Simulation summary

We ran r²SCAN+rVV10 on the reaction O-GaEt2* → O-GaHEt* + CH2=CH2 (β-hydride elimination; following O-H* + GaEt3 → O-GaEt2* + C2H6; the grafted Ga is bonded to one O and one OH of the surface) on α-cristobalite SiO$_{2}$(101) with single silanols (one OH per surface Si) at 4.9 per nm² (A = 1.63 nm² per surface cell) and found that its ΔE$_{ZPE}$ of activation is -0.15 eV and its ZPE correction to the reaction energy, with separated products as the final state is -0.23 eV.